DFT results

Task: estimate the PET-OMAD-S (machine-learned potential) result for ordered Cu2SiTe1.5Se1.5 in P1, #1.
Answer: mean atomic volume 23 Å^3/atom

Q: What does PBEsol give for TiAgAuGa in P4/nmm?
A: The mean atomic volume is 16 Å^3/atom.

Task: estimate the PBEsol result for MgHg2STeSe in Cm, #8.
Answer: mean atomic volume 29 Å^3/atom

Task: estimate the HSE06 result for TiRhPtCu in P-1, #2.
Answer: mean atomic volume 14 Å^3/atom